| Compound | Case | Theory | Remark | Antimony partial atomic charge (IAO scheme, ground state) [e] |
|---|---|---|---|---|
| HfO2/SiO2 on Si0.75Ge0.25(001) strained to Si | added Sb atom (bonded to 1 O at 1.96 Å and 2 Ge at 2.63 Å; at the Si0.75Ge0.25/SiO2 interface at the channel's lower face) at a Si dangling bond (backed by two Ge and one O) with Sb in place of the Si (charge 0; at the Si0.75Ge0.25/SiO2 interface at the channel's lower face) in a stack | DFT-HSE06 | one small model of the interface; the alloy is an ordered stand-in | 0.64 |